First-principles data

Calculations on Ge7SiC4 (P3m1) with SCAN yield a volume of 15 Å³/atom.